Simulation summary

compound & symmetry & system & method & remark & result \\
\hline
orthorhombic Ni1 Sn2(010) surface & Pnma, #62 & 6.0 Å film & HISS & doubtful & D(E) averaged from about 0.2 eV below to about 0.2 eV above E_F 0.407 states/eV per atom \\
tetragonal Au1 Hf2 Rh2(100) surface & P4/mbm, #127 & 11.0 Å film & DFT (r2SCAN) & doubtful & D(E) averaged from about 0.2 eV below to about 0.2 eV above E_F 0.494 states/eV per atom \\
tetragonal Al3 Cu1 Ru2(100) surface & P4/nmm, #129 & 4.2 Å film & v2-sregTM & - & D(E) averaged from about 0.2 eV below to about 0.2 eV above E_F 0.692 states/eV per atom \\
Y2NiIn & P4/mmm & (110) surface, 7.2 Å film & DFT (r2SCAN) & - & D(E) averaged from about 0.2 eV below to about 0.2 eV above E_F 0.839 states/eV per atom \\
rhombohedral Ag2 Al1 Cu4 & R3m, #160 & - & rVV10 & - & D(E) averaged from about 0.2 eV below to about 0.2 eV above E_F 0.300 states/eV per atom \\
triclinic Mo2 Ta3 W2 & P-1, #2 & - & hybrid DFT (HSE06) & - & D(E) averaged from about 0.2 eV below to about 0.2 eV above E_F 0.530 states/eV per atom \\
hexagonal Ca1 Cu3 Mg3(0001) surface & P6_3/m, #176 & 10.6 Å film & DFT (r2SCAN) & - & D(E) averaged from about 0.2 eV below to about 0.2 eV above E_F 0.410 states/eV per atom \\
Hf3Ru2Pd & - & (101) film, about 12 Å thick ({310} on the underlying cubic axes), with Co for the outermost Ru & HSE12s & - & D(E) averaged from about 0.2 eV below to about 0.2 eV above E_F 0.525 states/eV per atom; spin polarization ratio near the Fermi energy 13.89 %; largest local magnetic moment (spin contribution) 1.724 μB \\
tetragonal In1 La1 O1(100) surface & P4/nmm, #129 & 10.1 Å film & DFT (PBEsol) & - & D(E) averaged from about 0.2 eV below to about 0.2 eV above E_F 0.250 states/eV per atom \\
rhombohedral Mn3 N2(0001) surface & R-3c, #167 & 9.1 Å film & r2SCAN+rVV10 & - & D(E) averaged from about 0.2 eV below to about 0.2 eV above E_F 0.519 states/eV per atom; spin polarization ratio near the Fermi energy 8.01 %; largest local magnetic moment (spin contribution) 3.391 μB \\
monoclinic Ag2 Ca1 F8 Zn1(010) surface & C2/m, #12 & 10.3 Å film & DFT-LDA & - & D(E) averaged from about 0.2 eV below to about 0.2 eV above E_F 0.550 states/eV per atom \\
ZrS & P4/nmm & (100) surface, 5.4 Å film & hybrid DFT (HSE06) & doubtful: the cell's symmetry or starting geometry may have kept it from a lower structure & D(E) averaged from about 0.2 eV below to about 0.2 eV above E_F 0.668 states/eV per atom \\
MoPtPdNi & P4mm & - & HISS+SOC & - & D(E) averaged from about 0.2 eV below to about 0.2 eV above E_F 0.485 states/eV per atom; mean carrier speed at the Fermi energy 6.314 10⁵ m/s \\
Sc4AgZn & P4/mmm & (110) surface, 6.9 Å film & DFT (r2SCAN) & - & D(E) averaged from about 0.2 eV below to about 0.2 eV above E_F 1.294 states/eV per atom \\
tetragonal Sb3 Sc2 Y1 & I4/mmm, #139 & - & hybrid DFT (HSE06) & - & D(E) averaged from about 0.2 eV below to about 0.2 eV above E_F 0.101 states/eV per atom \\
SrLa2P & R3m & (11-20) surface, 6.1 Å film & DFT (PBEsol) & - & D(E) averaged from about 0.2 eV below to about 0.2 eV above E_F 1.476 states/eV per atom \\
monoclinic Ga2 In2 La3(010) surface & C2/m, #12 & 4.1 Å film & BEEF-vdW & - & D(E) averaged from about 0.2 eV below to about 0.2 eV above E_F 1.287 states/eV per atom \\
La2 Mg1 P2 & - & thin film exposing the (100) face, about 12 Å thick (on the ordered crystal's own axes), with Y for the outermost La & HSE12s & - & D(E) averaged from about 0.2 eV below to about 0.2 eV above E_F 0.450 states/eV per atom \\
Ca2Ni & Pnma & (010) surface, 7.9 Å film & hybrid DFT (HSE06) & - & D(E) averaged from about 0.2 eV below to about 0.2 eV above E_F 0.521 states/eV per atom \\
trigonal Ir1 Pd1 Rh1 & P-3m1, #164 & - & DFT (r2SCAN) & - & D(E) averaged from about 0.2 eV below to about 0.2 eV above E_F 1.232 states/eV per atom \\
monoclinic As1 Se5 Y6(010) surface & C2/m, #12 & 12.1 Å film & DFT (r2SCAN) & - & D(E) averaged from about 0.2 eV below to about 0.2 eV above E_F 0.452 states/eV per atom \\
tetragonal Cr1 Si1(001) surface & P4/nmm, #129 & 10.3 Å film & DFT (r2SCAN) & - & D(E) averaged from about 0.2 eV below to about 0.2 eV above E_F 0.537 states/eV per atom; spin polarization ratio near the Fermi energy 17.99 %; largest local magnetic moment (spin contribution) 2.927 μB \\
Ta4MoCr & P4/mmm & - & vdW-DF3-opt1 & - & D(E) averaged from about 0.2 eV below to about 0.2 eV above E_F 1.033 states/eV per atom \\
monoclinic Pd1 Ti1(010) surface & P2_1/m, #11 & 9.0 Å film & MS-PBEl & - & D(E) averaged from about 0.2 eV below to about 0.2 eV above E_F 1.270 states/eV per atom \\